First-principles data

monoclinic Mo2Nb2CN3 (space group P2/m) was studied in PBEsol, where its formation energy from the elements equals -0.80 eV/atom.

A freestanding sheet of hexagonal ordered In0.5Ga0.5S (space group P6_3mc) (2 layers) was studied in rev-vdW-DF2, where its electron effective mass equals 0.21 m_e.

Within r2SCAN, monoclinic Ga3AlMg2Ge2N8 (space group Cm) is found to have an average volume per atom of 11.5 Å3/atom.

Substitutional In on the Zn site (InZn) (next to 2 Se and 2 Te) in orthorhombic Zn4SSe2Te (space group Amm2) (1 in 16) was studied in HSE06 (remark: doubtful: it includes the strain energy of another functional's geometry), where its substitutional energy equals 1.92 eV.

Within r2SCAN, a neutral Sb-site vacancy (VSb) in tetragonal ordered GaAs0.75Sb0.25 (space group I-42m) (40-atom cell, from the pure elements) is found to have a formation energy E_f of 3.51 eV.

Within r2SCAN, the (010) surface of monoclinic intermetallic CoPt2Ni3 (space group Cm) (5.3 Å film) is found to have a DOS within ~0.2 eV of EF of 0.814 states/eV per atom, a spin polarisation in the vicinity of the Fermi level of -51.66 % and a maximum atom-resolved spin moment of 2.227 μ_B.

A neutral Al-site vacancy (VAl) (next to 6 Al, 4 Ir and 4 Ni) in tetragonal intermetallic Ir2RhNiAl4 (space group P4mm) (32-atom cell, from the pure elements) was studied in PBEsol, where its formation energy E_f equals 2.44 eV.

The (110) surface of tetragonal intermetallic MgSc3Ni2 (space group P4/mmm) (4.4 Å film) was studied in PET-OMat-S (machine-learned potential), where its specific surface energy equals 1.04 J/m2.

Within HSE06, rhombohedral lanthanum lutetium gallium oxide (LaLuGa2O6) (space group R32) (remark: doubtful) is found to have a hole eff. mass (directional harmonic avg.) of 1.613 m_e.

Within PBEsol, Ni2InO4 (space group I41/amd) is found to have an a-axis length of 5.981 Å and a c lattice constant of 8.450 Å.

Within MACE-MPA-0 (machine-learned potential), hexagonal GaYO3 (space group P6_3cm) is found to have an average volume per atom of 12.7 Å3/atom.

Within r²SCAN+rVV10, Cr substituting for Zn in ZnTa2O6 (space group P42/mnm) (1 in 4) is found to have a substitutional energy of -0.46 eV.